We ran harmonic transition-state theory on RPBE//rev-vdW-DF2 on Al(N(CH3)2)3F* → Al(N(CH3)2)3* + F* on the Al/Ru-terminated RuAl(110) surface (remark: a much lower path may exist) and found that its log10 of the forward rate constant in s⁻¹ (200 °C) is 5.2, its log10 of the forward rate constant in s⁻¹ (300 °C) is 6.8, its log10 of the forward rate constant in s⁻¹ (400 °C) is 7.9 and its log10 of the backward rate constant in s⁻¹ (300 °C, per site at unit coverages) is 7.9.

We ran harmonic transition-state theory on rev-vdW-DF2 on the reaction H2* → 2 H* on Si-terminated tetragonal WSi2(112) precovered with 9.6 Cl per nm² (1.24 nm² cell) (remark: this method missed its lab check on clean surfaces' barriers; a stray imaginary mode, so a lower structure may lie near; the surface itself rearranges; the layer rearranges into a lower form than its reference; the barrier may be far too high, as the path may not begin at the reactant's lowest pose; the saddle has no imaginary mode on a rigid slab; counts from the reactant's rearranged layer; the search may have missed a lower arrangement of the layer; may include a further rebuilding of the surface; DFT didn't follow the whole path) and found that its log10 of the forward rate constant in s⁻¹ (200 °C) is 2.6, its log10 of the forward rate constant in s⁻¹ (300 °C) is 3.8 and its log10 of the forward rate constant in s⁻¹ (400 °C) is 4.6.